Calculations on monoclinic AgMgGaSe₃ [Cm] with r2SCAN+rVV10 yield a theoretical smallest valence-to-conduction band separation at the same k-point of 0.81 eV.

With DFT-HSE06, we obtain for cubic LiCa₄B₃N₆ [Im3̄m] a theoretical smallest valence-to-conduction band separation at the same k-point of 4.19 eV.